BaNdCuO₂(BO₃) (space group P4bm, tetragonal); DFT-r2SCAN; 1D u_rms(Ba) at 0 K: 0.037 angstrom; 1D u_rms(Nd) at 0 K: 0.031 angstrom; 1D u_rms(Cu) at 0 K: 0.039 angstrom; 1D u_rms(B) at 0 K: 0.053 angstrom; 1D u_rms(O) at 0 K: 0.060 angstrom
Ca₂Pd₂Ag (space group Immm, orthorhombic); DFT-r2SCAN; 1D u_rms(Ca) at 0 K: 0.055 angstrom; 1D u_rms(Pd) at 0 K: 0.043 angstrom; 1D u_rms(Ag) at 0 K: 0.045 angstrom